Calculated properties

According to DFT-r2SCAN, Ni₄RhGa₅ in P4/mmm, No. 123 has a Fermi-level density of states of 0.39 per eV per atom.
According to DFT-r2SCAN, La₈RuAg₂ in C2/m, No. 12 has an unscreened Drude ħω_p of 2.42 eV, a lowest unscreened intraband plasma energy over electric-field directions of 2.03 eV, a lowest plasmon frequency of 10.48 eV, a quasi-static Q_LSPR (−ε1/ε2) at 633 nm of 0.42, a solar energy absorption of an opaque layer of 35 % and a fraction of daylight transmitted by a 10-nm-thick film of 25 %.